{"formula": "AuClILi", "sg": "Pmm2, #25", "xc": "HSE06@PBE", "theoretical smallest direct gap [eV]": 2.215}
{"formula": "ordered Sr0.5Ca0.5F2", "sg": "P4/mmm, #123", "xc": "PET-MAD-S 1.6 (machine-learned potential)", "volume [Å³ per atom]": 15}
{"formula": "PtS2", "case": "sheet, on the lattice of PtSe2", "xc": "GGA-PBE", "theoretical band gap [eV]": 1.4}
{"formula": "CuHg3", "sg": "I4/mmm, #139", "xc": "GGA-PBEsol", "density [g/cm³]": 14.37, "mean distance to the nearest neighbour [Å]": 2.997, "lattice constant a [Å]": 4.280, "lattice constant c [Å]": 8.395, "shortest distance from Hg to another atom [Å]": 2.997}
{"formula": "O3SnSr", "sg": "R-3, #148", "case": "-3% axial strain in the [0001] direction", "xc": "LAK", "energy relative to the unstrained cell [meV/atom]": 6.355, "uniaxial stress, positive in tension [GPa]": -4.162}
{"formula": "CoCO3", "sg": "R-3c", "case": "spins alternating (0001) planes", "xc": "WC", "largest spin moment on one atom [μB]": 2.537}
{"formula": "BaGd4O8Sr", "sg": "Pmc21, #26", "xc": "PBE+U", "largest spin moment on one atom [μB]": 6.840}
{"formula": "Sr2ScMnO5F", "sg": "Pmmm", "xc": "MACE-MPA-0 (machine-learned potential)", "remark": "not the ground state", "shear modulus (Hill average) [GPa]": 83.86, "Young's modulus (Hill average) [GPa]": 204.6, "Poisson's ratio (Hill average)": 0.220, "longitudinal speed of sound in a polycrystal [km/s]": 6.970, "transverse speed of sound in a polycrystal [km/s]": 4.176, "elastic Debye temperature [K]": 586.2}
{"formula": "ferruccite (BF4Na)", "case": "biaxial ε∥ = -1%, (001) plane", "xc": "LDA", "energy relative to the unstrained cell [meV/atom]": 0.737, "mean in-plane stress, positive in tension [GPa]": -1.188}
{"formula": "AlAs2Ga2Sb", "sg": "Imm2, #44", "case": "-1.5% axial strain in the [100] direction", "xc": "GGA-PBEsol", "volume [Å³ per atom]": 25}
{"formula": "Ge4Mo2Si4TaW", "sg": "Imm2, #44", "xc": "LDA", "density of states within about 0.4 eV of the Fermi level [states/eV per atom]": 0.301}
{"formula": "BaCaO6Sn2", "sg": "P4/mmm, #123", "xc": "MACE-MPA-0 (machine-learned potential)", "shear modulus (Hill average) [GPa]": 80.14, "Young's modulus (Hill average) [GPa]": 202.3, "elastic constant C11 [GPa]": 262.8, "elastic constant C12 [GPa]": 87.46, "elastic constant C13 [GPa]": 77.55, "elastic constant C33 [GPa]": 266.6}
{"formula": "O2Sn", "sg": "P42/mnm, #136", "case": "fixed WO2 cell", "xc": "GGA-PBEsol", "remark": "without LO-TO splitting", "top optical phonon [cm⁻¹]": 836, "measured": "unstrained O2Sn (rutile, P42/mnm): highest zone-centre phonon 782 cm⁻¹ (single crystal, B2g)"}
{"formula": "Hf3ZrO8", "sg": "P-4m2", "xc": "GGA-PBEsol", "energy of formation [eV per atom]": -3.6}
{"formula": "ordered Sn0.4375Ge0.1875Si0.375", "sg": "Pm, #6", "xc": "r²SCAN", "density of states within about 0.4 eV of the Fermi level [states/eV per atom]": 0.129}
{"formula": "hexagonal La2O3", "sg": "P-3m1, #164", "xc": "PBE0", "theoretical band gap [eV]": 6.1, "measured": "band gap 5.8 eV (hexagonal)"}